Calculated properties

PFO/Rh(100) by rev-vdW-DF2 => shortest bond from adsorbate O to surface Rh 2.20 Å, shortest bond from adsorbate P to surface Rh 2.22 Å, O-P bond length within the adsorbate 1.60 Å, P-F bond length within the adsorbate 1.59 Å